First-principles data

1. 4H-silicon carbide, hydrogen at an interstitial site adjacent to a silicon-on-carbon antisite defect, 4H polytype, charge 0, spin 1/2, on the hexagonal site of C, about Cs symmetry, nucleus: Si with 4 C at 1.87 to 1.89 Å, 6.48 Å from the atom with the most spin: PBEsol on HSE06 geometries (remark: this charge is never the stable one) Voronoi spin population of the atom 0.014 electrons
2. alpha-quartz silica (P3_221), iron substituting for silicon, charge +1, spin 3/2, about C2 symmetry, nucleus: Si with 4 O at 1.59 to 1.66 Å, 3.21 Å from the atom with the most spin, mean of 2 alike: PBEsol on HSE06 geometries Voronoi spin population of the atom 0.017 electrons
3. silicon-I, substitutional boron dopant adjacent to a substitutional aluminum dopant, charge -1, spin 1/2, about C3v symmetry, nucleus: Si with 1 B at 2.04 Å and 3 Si at 2.39 to 2.40 Å, 2.04 Å from the atom with the most spin, mean of 3 alike: PBEsol on HSE06 geometries (remark: probably depends on the cell's size) Voronoi spin population of the atom 0.015 electrons
4. beta-silicon nitride, tantalum at an interstitial site, charge -2, spin 1/2, about C1 symmetry, nucleus: Si with 4 N at 1.71 to 1.75 Å, 3.46 Å from the atom with the most spin, mean of 2 alike: r²SCAN on HSE06 geometries (remark: a lower, rearranged state exists) Voronoi spin population of the atom 0.003 electrons
5. monoclinic HfO2 (P21/c), interstitial W, charge +3, spin 1/2, about C1 symmetry, nucleus: W with 7 O at 2.03 to 2.28 Å and 1 Hf at 2.52 Å, part of the defect and with the most spin: HSE Voronoi spin population of the atom 0.623 electrons, l = 0 projected spin population in the atom's PAW sphere 0.051 electrons, PAW-sphere p spin population of the atom 0.005 electrons, d-orbital spin population in the atom's PAW sphere 0.554 electrons